{"formula": "monoclinic C8H16O6S4Sn", "sg": "C2/c", "xc": "r2SCAN+rVV10", "cell volume per atom [Å^3/atom]": 10.8}
{"formula": "C4H14Cl4N2Pd", "sg": "P21/c", "xc": "r2SCAN+rVV10", "electron DOS mass mde [m_e]": 7.4, "conduction-band effective DOS at room temperature [per cm³]": 5e+20, "spacing of the two lowest CBs [eV]": 0.00, "effective mass (holes) [m_e]": 2.1, "effective hole mass for density of states calculations [m_e]": 10, "valence-band effective DOS at room temperature [per cm³]": 8.1e+20}
{"formula": "monoclinic Rb3PaV2Te6 (rubidium protactinium vanadium telluride)", "sg": "C2/m", "xc": "r2SCAN+rVV10", "cell volume per atom [Å^3/atom]": 33.1}
{"formula": "Li2Ba3UO6", "sg": "C2/m", "xc": "r2SCAN+U", "O 2p orbital occupancy per atom": 5.0, "barycentre of the filled part of the O 2p band referenced to the Fermi energy [eV]": -4.20}
{"formula": "LiAc(SO4)2", "sg": "P-3m1", "xc": "HSE", "calculated smallest valence-to-conduction band separation at the same k-point [eV]": 7.35, "calculated band gap in the presence of spin-orbit coupling [eV]": 7.36, "calculated smallest direct gap including spin–orbit coupling (SOC) [eV]": 7.36}
{"formula": "cubic SnV4Se8 (tin vanadium selenide)", "sg": "F-43m", "xc": "r²SCAN", "V local moment [Bohr magnetons]": 1.85}
{"formula": "CPONCl2", "sg": "P21/c", "xc": "HSE", "calculated band-gap energy [eV]": 4.85}
{"formula": "hexagonal SmNiP (samarium nickel phosphide)", "sg": "P63/mmc", "xc": "r²SCAN", "small-sphere absorption in water over the 400–700 nm range [μm²/μm³]": 20, "small-sphere absorption in water over the 700–1350 nm range [μm²/μm³]": 6.9}
{"formula": "triclinic Pr10C4Br15", "sg": "P-1", "xc": "r2SCAN+rVV10", "Pr 5d orbital occupancy per atom": 1.9, "barycentre of the filled part of the Pr 5d band referenced to the Fermi energy [eV]": -3.80, "C 2p orbital occupancy per atom": 3.1, "barycentre of the filled part of the C 2p band referenced to the Fermi energy [eV]": -4.36, "Br 4p orbital occupancy per atom": 5.3, "barycentre of the filled part of the Br 4p band referenced to the Fermi energy [eV]": -5.16}
{"formula": "monoclinic CoNb2(P2O7)3", "sg": "P21/c", "xc": "r2SCAN+U", "elastic constant C46 [GPa]": 5.6}
{"formula": "orthorhombic Ca-Mg-Zn compound CaMg6Zn6", "sg": "Immm", "xc": "r²SCAN", "remark": "metallic, and in good metals electrons carry most of the heat", "B/G ratio": 1.49, "longitudinal acoustic velocity [km s⁻¹]": 5.13, "shear sound velocity [km s⁻¹]": 3.05, "average sound velocity [km s⁻¹]": 3.38, "θD [K]": 380, "minimum phonon thermal conductivity [W/(m K)]": 0.89}
{"formula": "rhombohedral Pu2Rh3Si (plutonium rhodium silicide)", "sg": "R-3m", "xc": "r²SCAN", "Pu 6d projected DOS at the Fermi level (states/eV per Pu atom)": 0.30, "Pu 5f projected DOS at the Fermi level (states/eV per Pu atom)": 1.16, "Rh 4d projected DOS at the Fermi level (states/eV per Rh atom)": 0.31, "Si 3p projected DOS at the Fermi level (states/eV per Si atom)": 0.32}
{"formula": "orthorhombic La3Cr2CmV2O12", "sg": "Pmm2", "xc": "r2SCAN+U", "Cr-projected spin moment magnitude from a calculation with spin-orbit coupling [Bohr magnetons]": 2.34, "absolute local spin moment on curium including SOC [Bohr magnetons]": 6.35, "V-projected spin moment magnitude from a calculation with spin-orbit coupling [Bohr magnetons]": 1.43}
{"formula": "tetragonal Ag-Au-Zn compound Ag4AuZn5", "sg": "P4/mmm", "xc": "r²SCAN", "ε2^inter(0.5 eV)": 30, "ε2^inter(0.75 eV)": 8.1, "ε2^inter(1 eV)": 3.5, "ε2^inter(1.25 eV)": 1.9, "ε2^inter(1.5 eV)": 1.4, "ε2^inter(2 eV)": 3.3}
{"formula": "monoclinic PuTiF7 (plutonium titanium fluoride)", "sg": "P21", "xc": "r²SCAN", "electron band mass [m_e]": 5.10}
{"formula": "orthorhombic Na5CoO4 (sodium cobalt oxide)", "sg": "Pbca", "xc": "HSE", "calculated band-gap energy [eV]": 3.09}
{"formula": "orthorhombic CaAgUSe4 (calcium silver uranium selenide)", "sg": "Imma", "xc": "r2SCAN+rVV10", "electric field gradient Vzz at Ag [×10²¹ V/m²]": -1.27, "electric field gradient asymmetry η at the silver nucleus": 0.93, "electric field gradient Vzz at Ca [×10²¹ V/m²]": 1.02, "electric field gradient asymmetry η at the calcium nucleus": 0.18, "Ca NQCC (absolute value) [MHz]": 1.01, "highest nuclear quadrupole resonance frequency of calcium [MHz]": 0.215}
{"formula": "Fe10OF19", "sg": "P1", "xc": "r2SCAN+U", "electric field gradient Vzz at O [×10²¹ V/m²]": -3.55, "electric field gradient asymmetry η at the oxygen nucleus": 0.69, "O NQCC (absolute value) [MHz]": 2.19, "highest nuclear quadrupole resonance frequency of oxygen [MHz]": 0.612}
{"formula": "monoclinic V-W-Mo compound V3WMo3", "sg": "P21/m", "xc": "r²SCAN", "hyperbolic bandwidth [eV]": 0.00, "mean imaginary part of the interband dielectric function from 800 to 2500 nm": 48}
{"formula": "FrRb3H4", "sg": "I4/mmm", "xc": "HSE", "calculated smallest valence-to-conduction band separation at the same k-point [eV]": 3.24, "calculated band gap in the presence of spin-orbit coupling [eV]": 3.16, "calculated smallest direct gap including spin–orbit coupling (SOC) [eV]": 3.16}
{"formula": "AgCrO4", "sg": "P21/c", "xc": "r2SCAN+rVV10", "largest local spin moment inside an integration sphere [Bohr magnetons]": 0.35}
{"formula": "monoclinic Cs2NpBr4Cl2", "sg": "C2/m", "xc": "r2SCAN+U", "Np-projected spin moment magnitude from a calculation with spin-orbit coupling [Bohr magnetons]": 2.75}
{"formula": "HfTi2InN", "sg": "P4/mmm", "xc": "r²SCAN", "Hf 5d projected DOS at the Fermi level (states/eV per Hf atom)": 0.49, "Ti 3d projected DOS at the Fermi level (states/eV per Ti atom)": 0.83, "In 5s projected DOS at the Fermi level (states/eV per In atom)": 0.004, "In 5p projected DOS at the Fermi level (states/eV per In atom)": 0.083, "N 2p projected DOS at the Fermi level (states/eV per N atom)": 0.063}
{"formula": "Sn2Te5", "sg": "C2/m", "xc": "r2SCAN+rVV10 shifted to the HSE06 gap", "principal refractive index at 589 nm (11° from a)": 4.47, "refractive index for 589 nm light polarised parallel to the b-axis": 5.30, "RI at 589 nm (24° from the c axis)": 4.02}
{"formula": "orthorhombic Zr2CuB2 (zirconium copper boride)", "sg": "Cmmm", "xc": "r²SCAN", "average QTAIM charge of Zr [e]": 1.57, "average QTAIM charge of Cu [e]": -0.98, "average QTAIM charge of B [e]": -1.08}
{"formula": "rhombohedral MgMnIn4Se8 (magnesium manganese indium selenide)", "sg": "R3m", "xc": "HSE", "calculated band-gap energy [eV]": 0.34}
{"formula": "orthorhombic (H3O)LiSO4", "sg": "Pna21", "xc": "r2SCAN with spin–orbit coupling", "spin splitting ΔEVB [meV]": 0.00, "conduction-band spin splitting [meV]": 0.00}
{"formula": "cubic Sr6ZrO8 (strontium zirconium oxide)", "sg": "Fm-3m", "xc": "r²SCAN", "Zr 4d orbital occupancy per atom": 1.8, "mean energy of the filled zirconium 4d states measured from the valence band edge [eV]": -1.93, "O 2p orbital occupancy per atom": 5.3, "mean energy of the filled oxygen 2p states measured from the valence band edge [eV]": -0.96}
{"formula": "Sc8GeAs3Te4", "sg": "R-3m", "xc": "r²SCAN", "remark": "metallic, and in good metals electrons carry most of the heat", "B/G ratio": 1.51, "longitudinal acoustic velocity [km s⁻¹]": 5.25, "shear sound velocity [km s⁻¹]": 3.12, "average sound velocity [km s⁻¹]": 3.45, "θD [K]": 361, "minimum phonon thermal conductivity [W/(m K)]": 0.79}
{"formula": "hexagonal PtVS2 (platinum vanadium sulfide)", "sg": "P63/mmc", "xc": "r²SCAN", "ε2^inter(0.5 eV)": 23, "ε2^inter(0.75 eV)": 17, "ε2^inter(1 eV)": 13, "ε2^inter(1.25 eV)": 12, "ε2^inter(1.5 eV)": 13, "ε2^inter(2 eV)": 14}
{"formula": "orthorhombic LuCo3P2 (lutetium cobalt phosphide)", "sg": "Pmmn", "xc": "r²SCAN", "average QTAIM charge of Lu [e]": 1.69, "average QTAIM charge of Co [e]": -0.01, "average QTAIM charge of P [e]": -0.83}
{"formula": "orthorhombic Ba2CuTeS5", "sg": "Cmc21", "xc": "r2SCAN+rVV10", "formation enthalpy [eV atom⁻¹]": -1.15}